First-principles data

| crystal | case | functional | zero-point correction to the adsorption energy before reaction [eV] | zero-point energy correction to the reaction energy, from separated reactants to separated products [eV] |
|---|---|---|---|---|
| Si(111) with every top Si atom bearing a single H | etch step (*Si)SiH2Cl + H(g) → *Si• + SiH3Cl(g) (H• breaking the last Si-Si back bond), A = 1.15 nm² per surface cell | r²SCAN+rVV10 | 0.02 | 0.18 |